DFT results

r2SCAN+U gives La2MnO6 (C2/c) an average on-site IFC (La) of 176 N/m, an average on-site IFC (Mn) of 870 N/m and an average on-site IFC (O) of 202 N/m.
r2SCAN+rVV10 gives CuAlCl4 (Pna21) (remark: without LO-TO splitting) a top zone-centre optical mode of 522 cm⁻¹.
r2SCAN+rVV10 gives Ba2Cu2HfSe5 (C2/m) a closest Cu–Se contact distance of 2.41 Å, a closest Hf–Se contact distance of 2.69 Å and a closest Ba–Se contact distance of 3.14 Å.
r2SCAN meta-GGA predicts that B20 FeGe (P213) (at 300 K) has a frequency below which phonons contribute 50% of κL of 70 cm⁻¹ and a frequency below which phonons contribute 90% of κL of 148 cm⁻¹.
r2SCAN meta-GGA gives Cs2TcF6 (P-3m1) (at 300 K) a 50% quantile of the κL-weighted phonon frequency distribution for a 100 nm grain size of 45 cm⁻¹ and a 90% quantile of the κL-weighted phonon frequency distribution for a 100 nm grain size of 191 cm⁻¹.
r2SCAN meta-GGA predicts that Y2MgCu2 (P4/mbm) (remark: without LO-TO splitting) has a top zone-centre optical mode of 215 cm⁻¹.
r2SCAN+rVV10 gives cesium platinum oxide (Cs₂PtO₂) (I4/mmm, no. 139) a maximum phonon frequency of 781 cm⁻¹, an average phonon frequency ⟨ω⟩ of 188 cm⁻¹, a Debye temperature from the mean phonon frequency of 360 K, a largest phonon DOS gap of 467 cm⁻¹, a vibrational zero-point energy of 34.9 meV atom⁻¹ and a specific isochoric heat capacity cv at T = 298 K of 0.226 J/(g K).
r2SCAN + SOC predicts that p-type carriers in ordered Cs₀.₂₅K₀.₂₅Na₀.₅Li₃SiO₄ (I4/m, no. 87) (remark: The holes are so heavy that they may hop rather than move in bands, which the calculation assumes) has a Seebeck coefficient S at T = 600 K and doping concentration 1e+18 cm⁻³ of 780 μV/K, a Seebeck coefficient S at T = 600 K and doping concentration 1e+19 cm⁻³ of 582 μV/K, a Seebeck coefficient S at T = 600 K and doping concentration 1e+20 cm⁻³ of 384 μV/K and a Seebeck coefficient S at T = 600 K and doping concentration 1e+21 cm⁻³ of 189 μV/K.
r2SCAN+rVV10 predicts that SrAl₂Te₂Se₂ (Cccm, no. 66) has a square root of the per-axis mean-square displacement (MSD) of Sr at 0 K of 0.052 Å, a square root of the per-axis mean-square displacement (MSD) of Al at 0 K of 0.054 Å, a square root of the per-axis mean-square displacement (MSD) of Te at 0 K of 0.041 Å and a square root of the per-axis mean-square displacement (MSD) of Se at 0 K of 0.047 Å.
r2SCAN meta-GGA gives intermetallic Ta₂FePdSn₂ (I4̄2d, no. 122) a maximum squared thickness-shear coupling factor of 6.4 %, a largest effective e31 of a substrate-clamped film of 1.59 C/m² and a largest energy harvesting figure of merit e31,f²/ε of 8.3 GPa.
r2SCAN + SOC gives p-type carriers in Ba₉Ge₄O (I4/m, no. 87) (remark: The undoped crystal's own electrons and holes change the coefficient by 10 μV/K or more up to 10¹⁸ per cm³ at 300 K, up to 10²⁰ at 600 K and up to 10²⁰ at 900 K, and the second set's often at heavier doping and lower temperature too. Those values, of which some even have their sign reversed, hang on the gap, and on giving electrons and holes the same relaxation time. r2SCAN usually makes a gap too narrow. HSE06 gives these bands a gap of 0.39 eV) a Seebeck coefficient S at T = 900 K and doping concentration 1e+18 cm⁻³ of -156 μV/K, a Seebeck coefficient S at T = 900 K and doping concentration 1e+19 cm⁻³ of -134 μV/K, a Seebeck coefficient S at T = 900 K and doping concentration 1e+20 cm⁻³ of 122 μV/K and a Seebeck coefficient S at T = 900 K and doping concentration 1e+21 cm⁻³ of 169 μV/K.
r2SCAN meta-GGA gives arsenopyrite-type RhP₂ (P2₁/c, no. 14) (temp. 300 K) a frequency below which phonons contribute 50% of κL of 96 cm⁻¹ and a frequency below which phonons contribute 90% of κL of 189 cm⁻¹.
r2SCAN+U predicts that CrVO4-type TiPO₄ (temp. 300 K) has a frequency below which phonons contribute 50% of κL of 104 cm⁻¹ and a frequency below which phonons contribute 90% of κL of 241 cm⁻¹.
r2SCAN + SOC predicts that electrons in the conduction band of Ho₂Be₂SiO₇ (P4̄2₁m, no. 113) has a Seebeck coefficient S at T = 900 K and doping concentration 1e+18 cm⁻³ of -573 μV/K, a Seebeck coefficient S at T = 900 K and doping concentration 1e+19 cm⁻³ of -376 μV/K, a Seebeck coefficient S at T = 900 K and doping concentration 1e+20 cm⁻³ of -189 μV/K and a Seebeck coefficient S at T = 900 K and doping concentration 1e+21 cm⁻³ of -62 μV/K.
r2SCAN and r2SCAN+rVV10 predicts that AsOF₃ (P1, no. 1) (remark: signs depend on the cell's orientation) has an electro-optic tensor element r11 of -2.59 pm/V, an electro-optic tensor element r22 of 1.47 pm/V, an electro-optic tensor element r51 of -1.09 pm/V, an electro-optic tensor element r33 of 0.95 pm/V, an electro-optic tensor element r31 of 0.82 pm/V and an electro-optic tensor element r13 of -0.74 pm/V.
r2SCAN meta-GGA gives lithium niobate-type ZnGeO₃ a spontaneous polarisation of 52.4 μC/cm2, a ferroelectric switching barrier (upper bound) of 13.5 meV atom⁻¹, a potential-well depth of the polar phase (upper limit) of 13.5 meV atom⁻¹, an intrinsic coercive field Ec (upper bound) of 6.7 MV/cm and an energy of the nonpolar reference structure relative to the polar phase of 13.5 meV atom⁻¹.
r2SCAN meta-GGA gives platinum chromium oxide (Pt₃CrO₈) (P6₃mc, no. 186) a total DOS at the Fermi energy calculated with SOC of 0.15 per eV per atom and a cohesive energy with SOC of 4.40 eV per atom.
HSE06 + SOC gives holes in SrCaMgSbP (Cmc21) a Seebeck coefficient S at T = 900 K and doping concentration 1e+18 cm⁻³ of 648 μV/K, a Seebeck coefficient S at T = 900 K and doping concentration 1e+19 cm⁻³ of 451 μV/K, a Seebeck coefficient S at T = 900 K and doping concentration 1e+20 cm⁻³ of 259 μV/K and a Seebeck coefficient S at T = 900 K and doping concentration 1e+21 cm⁻³ of 104 μV/K.
r2SCAN+rVV10 and r2SCAN predicts that Ag3SbSe2S2 (C2) has an elastic modulus c44 of 14.2 GPa, an elastic modulus c55 of 10.0 GPa, an elastic modulus c66 of 19.9 GPa, an elastic modulus c15 of -9.0 GPa, an elastic modulus c25 of -1.9 GPa and an elastic modulus c35 of 1.8 GPa.
HSE06 hybrid DFT predicts that titanium iron nickel antimonide (Ti₂FeNiSb₂) (R3m, no. 160) has an ε∞ of 18.6, a RI of 4.31, a birefringence of 0.054, a normal-incidence reflectance below the band gap of 0.389 and an αel of 20.8 Å³ per formula unit.
r2SCAN+rVV10 predicts that LiIn(IO₃)₄ (P1̄, no. 2) has a hull distance of 0.0 meV atom⁻¹, an E_coh of 3.23 eV per atom, a theoretical density of 5.14 g cm⁻³ and a heat of formation with spin-orbit effects included of -0.758 eV per atom.
r2SCAN+rVV10 predicts that PtN₂Se₂ (C2/m, no. 12) has a maximum phonon frequency of 2398 cm⁻¹, an average phonon frequency ⟨ω⟩ of 287 cm⁻¹, a Debye temperature from the mean phonon frequency of 550 K, a largest phonon DOS gap of 2162 cm⁻¹, a vibrational zero-point energy of 53.3 meV atom⁻¹ and a specific isochoric heat capacity cv at T = 298 K of 0.293 J/(g K).
r2SCAN+U gives silver cobalt oxide (AgCoO₂) (P6₃/mmc, no. 194) (temp. 300 K) a Λ_median of heat-carrying phonons of 93 nm, a median group velocity of heat-carrying phonons of 4.7 km/s and a median lifetime of heat-carrying phonons of 19 ps.
r2SCAN + SOC predicts that electrons in the conduction band of Mg₂Ge₃O₈ (C2/m, no. 12) has a Seebeck coefficient S at T = 300 K and doping concentration 1e+18 cm⁻³ of -359 μV/K, a Seebeck coefficient S at T = 300 K and doping concentration 1e+19 cm⁻³ of -173 μV/K and a Seebeck coefficient S at T = 300 K and doping concentration 1e+20 cm⁻³ of -50 μV/K.
HSE06 + SOC predicts that p-type carriers in CaGaB₃O₇ (Cmme, no. 67) has a Seebeck coefficient S at T = 900 K and doping concentration 1e+18 cm⁻³ of 832 μV/K, a Seebeck coefficient S at T = 900 K and doping concentration 1e+19 cm⁻³ of 633 μV/K, a Seebeck coefficient S at T = 900 K and doping concentration 1e+20 cm⁻³ of 435 μV/K and a Seebeck coefficient S at T = 900 K and doping concentration 1e+21 cm⁻³ of 241 μV/K.
r2SCAN+U predicts that double perovskite La₂CoIrO₆ has an average on-site IFC (La) of 156 N/m, an average on-site IFC (Co) of 168 N/m, an average on-site IFC (Ir) of 581 N/m and an average on-site IFC (O) of 156 N/m.
HSE06 + SOC gives p-type carriers in C₁₀H₂₆O₆P₂Sn (P1̄, no. 2) (remark: The holes are so heavy that they may hop rather than move in bands, which the calculation assumes) a peak relaxation-time-normalized power factor at 300 K of 4.6 ×10¹⁰ W/(m K² s), a peak relaxation-time-normalized power factor at 600 K of 4.4 ×10¹⁰ W/(m K² s) and a peak relaxation-time-normalized power factor at 900 K of 3.5 ×10¹⁰ W/(m K² s).
r2SCAN meta-GGA gives Sr₂ZnGe₂OS₆ (P4̄2₁m, no. 113) an rms thermal displacement of Sr atoms parallel to c at 298 K of 0.113 Å, an rms displacement of Sr perpendicular to c at 298 K of 0.107 Å, an rms thermal displacement of Zn atoms parallel to c at 298 K of 0.104 Å, an rms displacement of Zn perpendicular to c at 298 K of 0.104 Å, an rms thermal displacement of Ge atoms parallel to c at 298 K of 0.086 Å and an rms displacement of Ge perpendicular to c at 298 K of 0.090 Å.
HSE06 hybrid DFT predicts that Pb₂UTeO₈ (P2₁/c, no. 14) has an ε∞ of 4.51, a RI of 2.12, a birefringence of 0.085, a normal-incidence reflectance below the band gap of 0.130 and an αel of 23.1 Å³ per formula unit.
r2SCAN meta-GGA gives Sr₃TeO₆ (P2₁/c, no. 14) a square root of the per-axis mean-square displacement (MSD) of Sr at 0 K of 0.041 Å, a square root of the per-axis mean-square displacement (MSD) of Te at 0 K of 0.028 Å and a square root of the per-axis mean-square displacement (MSD) of O at 0 K of 0.061 Å.
r2SCAN+U gives bismuth cobalt oxide (Bi₃CoO₇) (Ama2, no. 40) a piezoelectric stress coefficient e33 maximized over crystal orientation of 0.61 C/m², a largest longitudinal piezoelectric modulus d of 5.3 pC/N, a max. shear d coefficient of 13.4 pC/N, a magnitude of the hydrostatic piezoelectric strain constant of 3.2 pC/N, a maximum longitudinal piezoelectric voltage coefficient of 22.6 mV m/N and a maximum thickness-mode electromechanical coupling coefficient k_t² of 1.1 %.
r2SCAN + SOC gives electrons in the conduction band of AgIn₂SbTe₂ (I4̄m2, no. 119) (remark: The undoped crystal's own electrons and holes change the coefficient by 10 μV/K or more up to 10¹⁸ per cm³ at 300 K, up to 10¹⁸ at 600 K and up to 10¹⁹ at 900 K, and the second set's often at heavier doping and lower temperature too. Those values hang on the gap, and on giving electrons and holes the same relaxation time. r2SCAN usually makes a gap too narrow. HSE06 gives these bands a gap of 0.28 eV) a Seebeck coefficient S at T = 900 K and doping concentration 1e+18 cm⁻³ of -78 μV/K, a Seebeck coefficient S at T = 900 K and doping concentration 1e+19 cm⁻³ of -123 μV/K and a Seebeck coefficient S at T = 900 K and doping concentration 1e+20 cm⁻³ of -144 μV/K.